{"formula": "rhombohedral Mg2Pb2SnS5", "sg": "R3m", "case": "+1.2% uniaxial deformation along [0001]", "xc": "r²SCAN", "remark": "without LO-TO splitting", "top optical phonon [cm⁻¹]": 326}